First-principles data

## Tl3UGe2Se6 (space group C2/m)
HSE06 hybrid DFT results
calculated bandgap energy: 1.51 eV

## Au3O4 (space group P21/c)
HSE06 hybrid DFT results
calculated bandgap energy: 0.00 eV

## Ca3CeTh2P6 (space group C2/m)
HSE06 hybrid DFT results
calculated bandgap energy: 0.95 eV

## LaMn4Sb12 (space group Im-3)
r2SCAN meta-GGA results
calculated bandgap energy: 0.00 eV

## KYTeS (space group R3m)
r²SCAN+rVV10 results
calculated bandgap energy: 1.56 eV

## SrCl2·2H2O (space group C2/c)
HSE06 hybrid DFT results
calculated bandgap energy: 6.69 eV

## Y2Zr2O5Se2 (space group I4/mmm)
r2SCAN meta-GGA results
calculated bandgap energy: 2.09 eV

## RbPbLaBr6 (space group P-31c)
HSE06 hybrid DFT results
calculated bandgap energy: 5.11 eV

## Na4Er3InO8 (space group R-3m)
HSE06 hybrid DFT results
remark: 4f levels left out
calculated bandgap energy: 4.55 eV

## UNi4P2 (space group P42/mnm)
HSE06 hybrid DFT results
calculated bandgap energy: 0.00 eV

## C12H12N4O7 (space group P21)
r²SCAN+rVV10 results
calculated bandgap energy: 2.29 eV

## Tl4InI5 (space group I4/m)
HSE06 hybrid DFT results
calculated bandgap energy: 2.21 eV

## KLi3B4O8 (space group R-3)
HSE06 hybrid DFT results
calculated bandgap energy: 7.11 eV

## ordered Hg0.5Cd0.5S (space group P21/m)
HSE06 hybrid DFT results
calculated bandgap energy: 1.43 eV

## Sr2AuUS5 (space group Cmc21)
r2SCAN meta-GGA results
calculated bandgap energy: 0.00 eV

## NaCrSeS (space group R3m)
HSE06 hybrid DFT results
calculated bandgap energy: 1.83 eV

## Ca3Rh (space group Pnma)
r2SCAN meta-GGA results
calculated bandgap energy: 0.00 eV

## Sr6AsN2Cl3 (space group C2/m)
r²SCAN+rVV10 results
calculated bandgap energy: 1.92 eV

## C6H13N3O9S2 (space group P-1)
HSE06 hybrid DFT results
calculated bandgap energy: 4.51 eV

## C12H10Br3N2Sb (space group P-1)
HSE06 hybrid DFT results
calculated bandgap energy: 2.46 eV

## HfTa3N6 (space group P21/m)
r2SCAN meta-GGA results
calculated bandgap energy: 0.00 eV

## Al2C (space group P63/mmc)
HSE06 hybrid DFT results
calculated bandgap energy: 0.39 eV

## Nb6NiRu5 (space group C2/m)
r2SCAN meta-GGA results
calculated bandgap energy: 0.00 eV

## AgMgCrCl6 (space group P-31c)
HSE06 hybrid DFT results
calculated bandgap energy: 3.26 eV